Computed values

r2SCAN+rVV10 predicts that CsPuVSe4 (P2_1/m, no. 11) has an energy above hull of 59 meV/atom, a cohesive energy of 4.27 eV/atom, a density of 5.80 g/cm³ and a formation energy with spin-orbit coupling of -1.372 eV/atom.
r2SCAN+rVV10 predicts that RbBaPTe4 (P2_1/m, no. 11) has a nearest neighbours (P–Te) of 2.44 Å, a nearest neighbours (Ba–Te) of 3.46 Å and a nearest neighbours (Rb–Te) of 3.69 Å.